Calculations on gaseous Ni(OH)(Me-amd)⁻ (doublet, anion of: (N,N'-dimethylacetamidinato)(hydroxo)nickel) with ωB97X-D3(BJ) yield a distance between the nickel and oxygen atoms of 1.869 Å, a shortest centre–ligand Ni–N bond distance of 2.103 Å, a longest Ni–N distance from the central atom to a ligand of 2.122 Å, a N–Ni–N valence angle of 63 °, a smallest angle between Ni–N and Ni–O bonds at the same Ni atom of 147 ° and a ∠(N–Ni–O)_max of 150 °.